Simulation summary

Sr₂IrO₃ [Immm], (100)-oriented surface, slab thickness = 7.3 Å by DFT (r2SCAN) -> density of states within about 0.2 eV of the Fermi level 0.398 states/eV per atom
InGaAlB2Sb5 [Cm] by r2SCAN-L -> density of states within about 0.4 eV of the Fermi level 0.051 states/eV per atom
Sc₂RuCo [Fm3̄m], (110)-oriented surface, slab thickness = 4.4 Å by hybrid DFT (HSE06) -> net magnetic moment 0.39 μB per atom
PtPd₉Sn₂ [P4/mmm], Sn-site Cd, 1 out of 4 by DFT (r2SCAN) -> lattice constant a 3.986 Å, lattice constant c 11.80 Å, mean distance from the doped site to its 12 nearest neighbours 2.823 Å, change in volume per atom -0.233 %
MgAu₈Al₂ [C2/m] by DFT-PBEsol -> density of states within about 0.4 eV of the Fermi level 0.245 states/eV per atom, shear modulus (Hill average) 33.31 GPa, Young's modulus (Hill average) 92.78 GPa, Poisson's ratio (Hill average) 0.393, longitudinal speed of sound in a polycrystal 3.537 km/s, transverse speed of sound in a polycrystal 1.486 km/s
Ti₃SiN₂ [P6₃/mmc], Si-site Ge, 1 out of 8 by r2SCAN+D3(BJ)-ATM -> density of states within about 0.4 eV of the Fermi level 0.375 states/eV per atom
BaYb₂NiO₅, thin film exposing the (100) face, about 7 Å thick, with platinum in place of the outermost nickel by DFT-PBEsol -> largest spin moment on one atom 0.816 μB
CoPtNi₂ [I4/mmm], (100)-oriented surface, slab thickness = 5.4 Å by hybrid DFT (HSE06) (remark: doubtful: it includes the strain energy of another functional's geometry) -> surface energy 1.65 J/m²